Calculated properties

compound & symmetry & system & method & result \\
\hline
AlB5P6 & P-62m & at p = 4 GPa & PBE+D3(BJ) & lattice constant a 5.724 angstrom; lattice parameter c 6.265 angstrom; density 2.493 g cm⁻³; average nearest-neighbor distance 1.881 angstrom; minimum distance from Al to its nearest neighbors 2.160 angstrom; longest Al–neighbour distance in the first coordination sphere 2.160 angstrom \\
Mn9CrV2O16 & C2/m & - & PBE+U & lattice constant a 19.93 angstrom; length of lattice vector b 6.349 angstrom; lattice parameter c 5.417 angstrom; angle between the a and c axes of the conventional cell 101.3 ° \\